r²SCAN predicts that a freestanding (01-12) thin film (t = 0.21 nm) of trigonal Al<sub>3</sub>Pt<sub>2</sub> in No. 164 (number of atomic layers N = 3) has a relaxed interlayer distance between layers 1 and 2 from the top of 0.021 Å and a relaxed interlayer distance between layers 2 and 3 from the top of 0.021 Å.
PBEsol gives a freestanding (0001) thin film (t = 1.19 nm) of hexagonal cobalt (Co) in No. 194 (6 atomic planes, ordered array of 9.6 Cl adatoms per nm² on the upper surface) a relaxed interlayer distance between layers 1 and 2 from the top of 1.934 Å, a relaxed interlayer distance between layers 2 and 3 from the top of 1.999 Å and a relaxed interlayer distance between layers 3 and 4 from the top of 1.960 Å.
r²SCAN gives a free-standing 1.22 nm thick (100) film of PtAl in P213 (10 atomic layers, both faces Al/Pt-terminated and cut 0.92 Å above the next Al/Pt layer, with 4.2 F atoms/nm² adsorbed in an ordered layer on the top face) a relaxed interlayer distance between layers 1 and 2 from the top of 0.861 Å, a relaxed interlayer distance between layers 2 and 3 from the top of 1.552 Å and a relaxed interlayer distance between layers 3 and 4 from the top of 0.897 Å.
r²SCAN gives a freestanding (110) thin film (t = 1.78 nm) of cubic zirconium nitride (ZrN) in No. 225 (number of atomic layers N = 11) (remark: magnetic here, unlike the bulk, perhaps spuriously) a relaxed interlayer distance between layers 1 and 2 from the top of 1.453 Å, a relaxed interlayer distance between layers 2 and 3 from the top of 1.689 Å and a relaxed interlayer distance between layers 3 and 4 from the top of 1.629 Å.